Simulation summary

formula  symmetry  theory  result
BaZrRh₅As₂  P4/mmm  DFT (PBE)  crystallographic density Dx 8.81 g/cm^3; E_coh per atom 5.54 eV atom⁻¹; density of states at the Fermi energy 0.66 per eV per atom
BaCu₂SeS  I4mm  r2SCAN+rVV10  crystallographic density Dx 6.25 g/cm^3; E_compound − E_competing phases 29 meV per atom; E_coh per atom 4.34 eV atom⁻¹
YPaO₄  P4/mmm  r2SCAN meta-GGA  crystallographic density Dx 8.27 g/cm^3; E_coh per atom 7.66 eV atom⁻¹
LaHCl  R-3m  vdW-DF-cx  crystallographic density Dx 4.38 g/cm^3; E_compound − E_competing phases -17 meV per atom; density of states at the Fermi energy 0.19 per eV per atom
Ca₄AsCl₅  Immm  r2SCAN+rVV10  crystallographic density Dx 2.63 g/cm^3; E_coh per atom 4.31 eV atom⁻¹
YNb₂N₄  C2/m  r2SCAN meta-GGA  crystallographic density Dx 5.90 g/cm^3; E_compound − E_competing phases 18 meV per atom; E_coh per atom 6.52 eV atom⁻¹; density of states at the Fermi energy 0.27 per eV per atom
Eu2BrClF2  P4mm  r2SCAN meta-GGA  crystallographic density Dx 6.16 g/cm^3; E_compound − E_competing phases 6 meV per atom; E_coh per atom 4.84 eV atom⁻¹
Pr₄MgNi  F-43m  r2SCAN meta-GGA  crystallographic density Dx 6.09 g/cm^3; E_compound − E_competing phases -3 meV per atom; density of states at the Fermi energy 0.92 per eV per atom